Simulation summary

At the PBEsol level, monoclinic HfTiV₂O₈ in Cm (biaxially strained by -1.2% in the (010) plane) shows a cell volume per atom of 11.6 Å³/atom.
According to PBE, cinnabar (mercuric sulfide) in P3₂21 has a theoretical band gap of 1.28 eV. Experimentally, HgS (P3221) has a band gap of 2.1 eV (red form).